Computed values

Calculations on rhombohedral Sc2InAlN4 (space group R3m, no. 160) with WC yield a mean electron effective mass of 0.43 m_e.